Relaxed structures from a DFT study of the aqueous cleavage of the Ge-Ge bond of GeH2(GeH3)-GeH3 (a cluster model of germanium) by HF; no further explicit waters

They can include metastable forms and fragments. Learned potentials proposed many of the starting structures.

The reactants' complex (1 F, 3 Ge and 9 H atoms, singlet), relaxed in B3LYP-D4 in a continuum of water:
13
pbc="F F F"
Ge -0.2 0.273 -2.356
Ge 0.462 0.726 -0.057
Ge 0.774 -1.321 1.227
F -2.081 0.903 2.696
H 0.893 -0.554 -3.063
H -1.513 -0.535 -2.374
H -0.415 1.58 -3.147
H -0.658 1.579 0.608
H 1.733 1.601 -0.005
H 1.142 -1.009 2.692
H 1.904 -2.168 0.607
H -0.524 -2.153 1.214
H -1.519 1.076 1.959

The products' complex (1 F, 3 Ge and 9 H atoms, singlet), relaxed in B3LYP-D4 in a continuum of water:
13
pbc="F F F"
Ge -0.54 1.638 -0.883
Ge -0.201 1.084 1.467
Ge 0.596 -2.307 -0.568
F -0.197 2.689 2.33
H 0.798 2.057 -1.514
H -1.105 0.416 -1.625
H -1.541 2.806 -0.965
H -1.352 0.339 2.165
H 1.17 0.5 1.851
H 1.588 -1.198 -0.958
H 1.369 -3.557 -0.111
H -0.29 -2.656 -1.776
H -0.294 -1.81 0.586
